Calculated properties

BaRh2In9 (#191) was studied in r2SCAN, where its density of electronic states g(E) within roughly 0.4 eV on either side of the Fermi level equals 0.256 states/eV per atom.
Within HSE06, a neutral Nb_i center in ordered Nb2In0.5Ga0.5C (#187) (32-atom cell) is found to have a density of electronic states g(E) within roughly 0.4 eV on either side of the Fermi level of 0.312 states/eV per atom.
An Al_Ni center in ZrNiSi2 (#63) (1 in 8) was studied in BLYP, where its density of electronic states g(E) within roughly 0.4 eV on either side of the Fermi level equals 0.345 states/eV per atom.
A N_C center (site 5 of 5) in WTi2Si2C5 (#160) (20% N) was studied in HSE12s, where its density of electronic states g(E) within roughly 0.4 eV on either side of the Fermi level equals 0.213 states/eV per atom.
Within SCAN+rVV10, Ta4ScV7 (P2/m) (far pair) (remark: doubtful: the average over energy may be far from the value at the Fermi level itself, and can even change the other way) is found to have a density of electronic states g(E) within roughly 0.4 eV on either side of the Fermi level of 1.318 states/eV per atom.
Within TM, a Zr_Hf center in Hf2S (#164) (1 in 18) is found to have a density of electronic states g(E) within roughly 0.4 eV on either side of the Fermi level of 0.312 states/eV per atom.
A neutral Al vacancy (4-fold site) in LaIr2CoAl4 (R-3m) (32-atom cell) was studied in PBEsol, where its density of electronic states g(E) within roughly 0.4 eV on either side of the Fermi level equals 0.526 states/eV per atom.
Y4SnSbS2 (#10) was studied in HSE06, where its density of electronic states g(E) within roughly 0.4 eV on either side of the Fermi level equals 0.273 states/eV per atom, its arithmetic mean of the Voigt and Reuss shear moduli equals 43.62 GPa, its VRH-averaged elastic modulus E equals 108.5 GPa, its ω_max(Γ) of the simulation cell equals 241.7 cm^-1, its ν (Hill average) equals 0.244 and its isotropic aggregate VP equals 4.883 km/s.
A neutral Au interstitial in Sr2Au3Sn4Ge (P-4m2) (30-atom cell) was studied in PBEsol, where its density of electronic states g(E) within roughly 0.4 eV on either side of the Fermi level equals 0.340 states/eV per atom.
Hf2InN (#166) was studied in r2SCAN+SOC, where its density of electronic states g(E) within roughly 0.4 eV on either side of the Fermi level equals 0.358 states/eV per atom.
Within SCAN+rVV10, a vanadium dopant on a Ta site (17-fold site) in Ta5Si3N (#193) (5% V) is found to have a density of electronic states g(E) within roughly 0.4 eV on either side of the Fermi level of 0.373 states/eV per atom.
Pt substituting for Ni in Li2NiO6I (R3) (1 in 4) was studied in r2SCAN+rVV10, where its density of electronic states g(E) within roughly 0.4 eV on either side of the Fermi level equals 0.312 states/eV per atom, its spin polarisation of the electronic states near the Fermi level equals -21.63 %, its net spin magnetisation per cell equals 7.677 Bohr magnetons and its highest spin moment of any atom equals 1.834 Bohr magnetons.